[DD-r²SCAN] β-trisilicon tetranitride, P(Si) center, total magnetic moment 0 μB for q = -1 and 1 μB for q = -2 (remark: it has rearranged away from the named sites; one charge is never the lowest (negative U); such values missed their lab check): E(q = -1, Req of q = -2) − E(q = -1, Req of q = -1) = 2.22 eV, HR factor, q = -1, starting at the q = -2 geometry = 30, 1D effective phonon energy ħΩ, charge -1, -1/-2 CCD = 70 meV, 1D effective phonon energy ħΩ, charge -2, -1/-2 CCD = 38 meV, emission bandwidth at 0 K for hole capture by a center of charge -2 = 0.67 eV
[ωB97M-V//ωB97X-D3(BJ)] gaseous Mo(SiH3O)(OH)Br2: ground-state multiplicity = 3
[HISS] H interstitial in amorphous In-Ga-Zn-O (In:Ga:Zn = 3:2:1), 174-atom supercell, sample 3, EF at the CBM, referenced to ½H2 (remark: a learned potential made the glass; the activation energy is too high, to judge by measurements): E_form,min + E_mig (long-range), charge +1 = 0.63 eV
[HSE] Ba/Ta co-doped tetragonal ZrO2 (P42/nmc) with 3.12% Ba and 6.25% Ta on the cation sites, stress-free, Zr29Ta2BaO64 SQS supercell, one configuration (remark: not checked against measurements; the tetragonal cell is distorted, and is tetragonal only on average): calculated bandgap energy (counting any defect levels) = 5.48 eV
[HSE06 on r²SCAN+rVV10 geometries] V-doped monoclinic Hf0.5Zr0.5O2 (P21/c) with 12.5% of cation sites doped and charge-compensating cation vacancies on 3.12% of cation sites, stress-free, Zr14Hf13V4O64 SQS supercell, one configuration (remark: not checked against measurements): E − E_Pca2_1 = -76.0 meV per formula unit
[r²SCAN+rVV10] atomic Cl adsorbed on amorphous HfO2 with 6.7 F per nm², adsorbate surface density 0.84 × 10¹⁸ m⁻² (remark: one small patch, and a learned potential made the glass; the surface is metastable, as it has a lower form): adsorbate charge state from Bader charge analysis (net charge, electron gain negative) = -0.70 e, vacuum level shift ΔE_vac due to adsorption = 0.76 eV, absolute value of the Hirshfeld magnetic moment on the adsorbate = 0.00 Bohr magnetons
[harmonic transition-state theory on optB88-vdW//rev-vdW-DF2] surface reaction RhH(ads) + H(ads) → Rh(ads) + H2(ads) on RhAl(110), Al/Rh-terminated (remark: the same calculation in rev-vdW-DF2 missed its lab check on barriers; only an estimate, as no saddle converged): log10 of the forward rate constant in site⁻¹ s⁻¹ at 200 °C and unit coverages = -1.8, log10 of the forward rate constant in site⁻¹ s⁻¹ at 300 °C and unit coverages = 0.6, log10 of the forward rate constant in site⁻¹ s⁻¹ at 400 °C and unit coverages = 2.4, log10 of the reverse rate coefficient in s⁻¹ per surface site at 300 °C, for unit coverages of the reacting species = 4.7
[r²SCAN] ruthenium monoaluminide (RuAl) (Pm-3m, No. 221), under (112)[-1-11] shear, all other stress components relaxed (remark: past the first instability in r2SCAN): minimum eigenvalue of the acoustic tensor at 24.5% shear strain = -16.1 GPa
[HISS] Si2N2O on (001)-oriented Si, Si dangling bond (backed by three Si, a centre of the Pb family) near the interface, 0.8 Å into the Si from interface 1, total charge 0, reaction: Si-H + HF → Si-F + H2 (remark: one path at one site in one model; an end point may not be fully relaxed; more than one step, with one saddle converged; not checked against measurements): ETS − [E(neutral passivated site) + E(HF, gas)] = 1.25 eV
[HSE06 on r²SCAN+rVV10 geometries] a free-standing (110) film of 6 cation layers cut from polar orthorhombic (Pca21) ZrO2, polar axis c, bare (remark: this method missed its lab check; the k-mesh can miss a band edge): average bulk-referenced IP of the two surfaces = 6.79 eV
[LDA] Be-doped wurtzite ZnO with Be on 8.33% of cation sites, film orientation (0001), 0% biaxial strain, Zn44Be4O48 simulation cell, one quasi-random structure (remark: not checked against measurements): a = 3.141 Å, c = 5.081 Å
[transition-state theory on rev-vdW-DF2//r²SCAN+rVV10] amorphous TiO2 with 4.1 OH per nm², reaction OH* + BuSH → SBu* + H2O (BuSH = butanethiol), 1.46 nm² cell, gas at 10 Pa (remark: not checked against measurements; one patch of a glass that a learned potential made): EA (Arrhenius) for volatile product desorption at 250 °C = 0.61 eV, log10 of the first-order rate constant for desorption of the gaseous product in s⁻¹ at 250 °C = 10.9
[r²SCAN with semicore states] a-InGaZnO4 at a low density of 5.24 g/cm³, Zn atom (bonded to 4 O at 1.87 to 2.13 Å), no defects, quench #7 (remark: such values missed their lab check; a learned potential made the glass; the sign means little, as η is near 1): ⁶⁷Zn quadrupolar coupling constant C_Q = 29.1 MHz
[r²SCAN+rVV10] F-doped silicon oxide (SiOF) with 7 at.% F (amorphous Si36F8O68 model), reaction Si-O + HF → Si-F + H-O of one molecule with one Si-O bond, one representative site, d(Si–O) = 1.63 Å, ∠Si–O–Si = 130°, attacked Si bound to 4 O, leaving O to 2 Si (remark: not checked against measurements; the glass is a bond-switching model): energy of the molecular precursor state relative to the gas-phase molecule plus the empty glass = 0.00 eV
[HSE06-D3(BJ)//r²SCAN+rVV10] amorphous Si2N2O surface bearing 1.7 NH2 groups, 3.4 OH groups and 3.4 NH groups per square nanometer, etch step (*N)(*O)2SiF + HF(g) → (*O)2SiF2 + *NH (HF breaking the Si-N back bond, with a neighbouring group of the surface as the proton's relay), at the Si that starts bonded to F at 1.59, O at 1.62, O at 1.62 and N at 1.70 Å, whose 1.70 Å bond breaks, 1.18 nm² cell (remark: one patch of a glass that a learned potential made; one site of one small amorphous model; the surface is metastable, as it has a lower form): calculated HOMO–LUMO gap of the thin slab before the step, including surface states = 5.28 eV, highest occupied level of the slab relative to the vacuum level before reaction = -6.67 eV, slab conduction band minimum (CBM) including surface states, relative to vacuum, before reaction = -1.39 eV
[ωB97M-V//ωB97X-D3(BJ)] gaseous WO(OH)2, name: dihydroxooxotungsten: W 5d weight in the excess-electron MO of the relaxed anion = 83 %, W 6s weight in the excess-electron MO of the relaxed anion = 7 %, O 2p weight in the excess-electron MO of the relaxed anion = 5 %, root-mean-square radius of the excess electron's orbital at the optimized anion geometry = 1.4 Å
[LAK] Lu3Cu4Ge4 (Immm, No. 71), r2SCAN-relaxed structure, a < b < c: ⟨vF⟩ = 6.76 ×10⁵ m/s
[rev-vdW-DF2] breakdown of CHNH2 already adsorbed on N/Ti-terminated TiN(100) into NH2* and CH*: length of the breaking C-N bond in the transition state = 2.25 Å, absolute value of the transition-state imaginary frequency, frozen slab = 278 cm^-1, q_ads(TS), net Bader charge = -0.32 e, ZPE difference between transition state and initial state = -0.13 eV
[ωB97M(2)//PBE0-D3(BJ)] the gas-phase reaction [Y(SH)3]2 → 2 Y(SH)3 (remark: not checked against measurements): dissociation enthalpy (T = 298 K) = 280.0 kJ mol⁻¹
[r²SCAN on HSE06 geometries] alpha-quartz SiO2 (P3221), interstitial C, charge -1, spin 1/2, about C1 symmetry, nucleus: O with 2 Si at 1.61 to 1.63 Å, 2.87 Å from the atom with the most spin, the lower in isotropic coupling's size of 2 such: quadrupolar coupling constant χ of oxygen-17 = -4.99 MHz, spin-up minus spin-down electron count in the atom's Voronoi cell = 0.012 electrons
[ωB97M-V//ωB97X-D3(BJ)] gas-phase dissociative electron attachment e⁻ + Si(NEt2)(OMe)2 → Si(OMe)2 + NEt2⁻ (remark: not checked against measurements): thermochemical threshold at 0 K = 1.07 eV
[r²SCAN] amorphous mixed oxide of indium, gallium and zinc in the atomic proportions 1:3:6, O atom (neighbours Ga at 1.80 Å (which has 3 O), Ga at 1.89 Å (4 O), Zn at 2.13 Å (4 O); 2.6 Å from the defect) at an O vacancy (charge +1; the missing O was bonded to 1 Ga and 3 Zn; nearest metals Ga at 1.8 Å, Zn at 1.9 Å, Zn at 2.1 Å, Zn at 2.6 Å and Ga at 3.1 Å) (remark: not checked against measurements; a learned potential made the glass; this form is never the stable one in HSE06): isotropic component of the ¹⁷O hyperfine tensor = -98.0 MHz, ¹⁷O hyperfine tensor eigenvalue closest to zero = -82.0 MHz, ¹⁷O hyperfine principal value (intermediate in magnitude) = -82.0 MHz, largest-magnitude ¹⁷O A-tensor principal component = -129 MHz
[HSE] tetragonal (P42/nmc) HfO2 with Ti on 3.12% of the cation sites, stress-free, one quasi-random Hf31TiO64 cell (remark: not checked against measurements): short lattice constant of the pseudocubic cell = 5.054 Å, intermediate edge length of the pseudocubic cell = 5.054 Å, max(apc, bpc, cpc) = 5.191 Å
[optB86b-vdW] AbA BaC-stacked antiparallel heterobilayer of ZrS2 on H-MoTe2, site letters run upward, cations lowercase and anions uppercase, layers constrained to equal in-plane lattice constants (remark: not checked against measurements; rough, as the gap is nearly or fully closed): Δφ (electrostatic potential in vacuum, above minus below) = -444.2 mV, wavenumber of the rigid-layer shear mode = 14.0 cm^-1, wavenumber of the rigid-layer breathing mode = 33.3 cm^-1